First-principles data

RPBE run on Cu diffusion along the coincidence interface of Rh(111) with Al-terminated α-Al2O3(0001), matched at 3:1 surface cells, rotated by 30°, Al2O3 strained by -2.2% and -2.2% (remark: the same calculation in r2SCAN missed its lab check; an idealized interface; the cell's two interfaces act on each other across the thin layer) finished: activation energy for diffusion along [-101] (including any defect formation energy) = 2.18 eV, activation energy for diffusion along [1-21] (including any defect formation energy) = 2.18 eV, activation energy difference relative to bulk diffusion, along the easiest direction = -1.03 eV, segregation-corrected activation energy difference, Qgb + E_seg − Q_bulk (easiest direction) = -1.31 eV